First-principles data

r2SCAN + transition-state theory with a kT/h prefactor predicts that the oxygen monovacancy in the near-interface region of HfO2/SiO2 on (001) Si0.5Ge0.5 under Si-matched in-plane strain (0.3 Å into the Si0.5Ge0.5 from interface 1, the upper (001) face of Si0.5Ge0.5 against SiO2, total charge +1, reaction: Si-H-Si → Si-Si + H on a nearby anion) (remark: one path at one site in one model; not checked against measurements) has a log10(k_f/s⁻¹) with zero-point energy correction at 125 °C of -14.5 and a log10(k_f/s⁻¹) with zero-point energy correction at 400 °C of -3.1.

r2SCAN ΔSCF on r2SCAN+rVV10 geometries gives a C atom (bonded to 3 H and N; one of 8 alike) of intact adsorbed Hf(NMe2)4 on clean (0001) surface of hexagonal La2O3 (at a coverage of 0.83/nm²) (remark: not checked against measurements) an initial-state C 1s chemical shift relative to C bonded to 3 H and N in gaseous Hf(NMe2)4, averaged over 8 such sites of 0.23 eV.